First-principles data

## LiSiBO$_{4}$ (I-4)
r2SCAN+D4 results
net spin moment: 0.00 μB/atom

## SnGaLiF$_{6}$ (Pc)
r2SCAN meta-GGA results
net spin moment: 0.00 μB/atom

## W$_{2}$RbI$_{2}$Br$_{5}$ (Fdd2)
r2SCAN+U results
net spin moment: 0.00 μB/atom

## γ′-Fe4N (Pm-3m)
DFT (PBE) results
net spin moment: 1.99 μB/atom
experiment: saturation moment per atom 1.8 μB (approximate, magnetometer)

## GdBe2B4O8(BO3) (Pna21)
r2SCAN meta-GGA results
remark: the magnetic order is undecided
net spin moment: 0.37 μB/atom

## TcLi$_{2}$O$_{3}$ (C2/m)
r2SCAN meta-GGA results
net spin moment: 0.00 μB/atom

## RbLiBeF4 (P31c)
r2SCAN meta-GGA results
net spin moment: 0.00 μB/atom

## Cu$_{2}$LiPS$_{4}$ (Pmn2$_{1}$)
r2SCANh results
net spin moment: 0.00 μB/atom

## K2LiAlH6 (R-3m)
DFT (PBE) results
net spin moment: 0.00 μB/atom

## 3R-MoSeS (R3m)
r2SCAN+rVV10 results
net spin moment: 0.00 μB/atom

## Ga$_{5}$Dy$_{7}$Ba$_{18}$O$_{36}$ (P-3)
HSE06 hybrid DFT results
remark: 4f moments left out
net spin moment: 0.00 μB/atom

## Y3ScO6 (P21/m)
r2SCAN meta-GGA results
net spin moment: 0.00 μB/atom

## Na2MgBeF6 (Fm-3m)
DFT (PBE) results
net spin moment: 0.00 μB/atom

## ReYbBa$_{2}$O$_{6}$ (Fm-3m)
r2SCAN meta-GGA results
remark: the magnetic order is undecided
net spin moment: 0.10 μB/atom

## NbAg$_{2}$KS$_{4}$ (I-42m)
r2SCAN+rVV10 results
net spin moment: 0.00 μB/atom

## CaGa2Te4 (I-4)
r2SCAN+rVV10 results
net spin moment: 0.00 μB/atom

## Fe2(OH)3Cl (P-1)
r2SCAN meta-GGA results
net spin moment: 0.00 μB/atom

## Bi$_{2}$Au$_{2}$Li$_{3}$Na (Pm)
DFT (PBE) results
net spin moment: 0.00 μB/atom

## Ta3N4 (P21/m)
DFT (PBE) results
net spin moment: 0.00 μB/atom

## LiTaO2 (P63/mmc)
r2SCAN meta-GGA results
net spin moment: 0.00 μB/atom

## AuPdYGe$_{2}$ (I-4m2)
r2SCAN meta-GGA results
net spin moment: 0.00 μB/atom

## Au$_{2}$Hg$_{3}$S$_{4}$ (Pban)
r2SCAN+rVV10 results
net spin moment: 0.00 μB/atom

## V$_{2}$CaO$_{6}$ (C2/m)
r2SCAN meta-GGA results
net spin moment: 0.00 μB/atom

## Ir$_{2}$Er$_{6}$BaPo$_{2}$ (Imm2)
r2SCAN meta-GGA results
remark: 4f moments left out
net spin moment: 0.11 μB/atom